First-principles data

Zr6Ni2N (space group C2/m), (001) surface, spin polarization neglected
functional: GGA-PBEsol
work function Φ: 3.17 eV

Li4MgHg (space group P21/m), (10-2) surface
functional: r²SCAN
work function Φ: 3.10 eV

Sc2NbN3 (space group P-3m1), (10-12) surface
functional: r²SCAN
work function Φ: 2.48 eV

Pd2PtCd (space group Cmmm), (001) surface
functional: r²SCAN
work function Φ: 4.50 eV

SrNi2Sb2 (space group I4/mmm), (105) surface, spin polarization neglected
functional: r2SCAN+rVV10
work function Φ: 3.42 eV

LuAgSb2 (space group P4/nmm), (001) surface
functional: r²SCAN
work function Φ: 4.79 eV

Zr3Si (space group P42/n), (510) surface
functional: r²SCAN
work function Φ: 3.53 eV

VW3 (space group Fm-3m), (331) surface
functional: r²SCAN
work function Φ: 4.46 eV

sigma-phase Ta2Ir, (100) surface
functional: r²SCAN
work function Φ: 4.65 eV

La3Ni4P4 (space group Immm), (114) surface, spin polarization neglected
functional: r²SCAN
work function Φ: 3.13 eV

tetratin triphosphide (Sn4P3) (space group R-3m), (0001) surface
functional: r2SCAN+rVV10
work function Φ: 4.66 eV

TaSi2 (space group I4/mmm), (110) surface
functional: r²SCAN
work function Φ: 4.01 eV
measured: TaSi2 (P6222): work function 4.71 eV (298 K)

Ti2AuAl (space group P4/mmm), (211) surface
functional: r²SCAN
work function Φ: 4.05 eV

Y2AgS (space group Cmcm), (010) surface
functional: r²SCAN
work function Φ: 2.61 eV

Mg3RhIn (space group Cmcm), (112) surface
functional: r²SCAN
work function Φ: 3.68 eV

ScHf5N5 (space group C2/m), (201) surface
functional: DFT-LDA
work function Φ: 3.00 eV

NbPt8 (space group I4/mmm), (301) surface
functional: r²SCAN
work function Φ: 5.41 eV

LaZrRh (space group P4/nmm), (001) surface
functional: r2SCAN+rVV10
work function Φ: 2.63 eV

ZrTi2 (space group P6/mmm), (10-11) surface
functional: r²SCAN
work function Φ: 3.75 eV

Y2In (space group P63/mmc), (21-30) surface
functional: GGA-PBEsol
work function Φ: 3.46 eV

Sc6GeS3 (space group P21/m), (001) surface
functional: r²SCAN
work function Φ: 3.32 eV

LiPdAl2 (space group Fm-3m), (221) surface
functional: r²SCAN
work function Φ: 3.82 eV

Zr4GaC3 (space group P63/mmc), (10-12) surface
functional: GGA-PBEsol
work function Φ: 3.35 eV

Sc2ZnO (space group R-3m), (10-17) surface
functional: r²SCAN
work function Φ: 3.15 eV